First-principles data

Compound	Case	Method	Remark	Smallest-magnitude principal value of the ¹³C hyperfine tensor [MHz]	A(¹³C) principal value (second largest in magnitude) [MHz]	A(¹³C) principal value (largest in magnitude) [MHz]	Core-polarization correction to the ¹³C Fermi-contact hyperfine coupling [MHz]
diamond (C)	Be-H pair (Be(C)–Hᵢ), charge 0, spin 1/2, about Cs symmetry, nucleus: C with 4 C at 1.53 to 1.56 Å, 2.41 Å from the atom with the most spin	HSE06 hybrid DFT	probably depends on the cell's size	10.0	10.2	25.9	-5.51